| Crystal | System | Theory | Remark | WF [eV] |
|---|---|---|---|---|
| Ga2SeTe2 | two-dimensional crystal, using the Sc2SeTe2 cell parameters | GGA-PBEsol | - | 4.71 |
| HfMoSe4 | two-dimensional crystal, using the VMoSe4 cell parameters | GGA-PBE | - | 5.45 |
| WS2 | sheet | GGA-PBEsol | - | 5.61 |
| MgP2ZrS6 | two-dimensional crystal, using the MgP2TiS6 cell parameters | DFT-LDA | doubtful: the cells may be in different spin or electronic states, so their differences needn't come from the stated change | 4.41 |
| SnHfS2Se2 | two-dimensional crystal | GGA-PBEsol | doubtful | 6.00 |
| ZrPtSe2Te2 | two-dimensional crystal, under an in-plane biaxial strain of -1.5% | GGA-PBEsol | doubtful | 4.54 |
| NbSnSe4 | two-dimensional crystal, using the NbSnS4 cell parameters | GGA-PBE | - | 5.17 |
| VNbS4 | two-dimensional crystal | GGA-PBE | - | 5.92 |
| PdTaNbSe6 | sheet, on the lattice of PdTaNbS6 | GGA-PBE | - | 4.98 |
| NbMoS4 | two-dimensional crystal, under an in-plane biaxial strain of +1% | MS2 | - | 6.19 |
| HfPtS2Te2 | sheet, -0.75% uniaxial strain along a shortest lattice vector | GGA-PBE | - | 4.55 |
| Mo3SnS8 | sheet | PBE+D3(BJ) | doubtful | 5.80 |